Simulation summary

1. Cu$_{7}$Si (space group Fm$\bar{3}$m, No. 225), -0.5% uniaxial strain along [110]: PBEsol density of electronic states g(E) within roughly 0.2 eV on either side of the Fermi level 0.277 states/eV per atom, E$_{strain}$ 0.169 meV per atom, uniaxial stress σ (positive in tension) -0.937 GPa
2. CaPtAuIn (space group R3m), on the lattice of SrPtAuIn: PBEsol density of electronic states g(E) within roughly 0.2 eV on either side of the Fermi level 0.459 states/eV per atom, ⟨v$_{F}$⟩ 7.377 10⁵ m/s, unscreened plasma energy averaged over polarisation directions 5.839 eV, unscreened plasma energy in the basal plane 6.680 eV, Drude plasma energy ħω_p along the c axis 3.609 eV, ⟨ρλ⟩ (orientational average) 12.69 10⁻¹⁶ Ω m²